With r2SCAN+D4, we obtain for Ge3Te4 (R-3m, rhombohedral) a mean atomic volume of 27.4 Å³/atom.
Calculations on CsSrP (P4/nmm, tetragonal) with r2SCAN yield a mean atomic volume of 39.1 Å³/atom.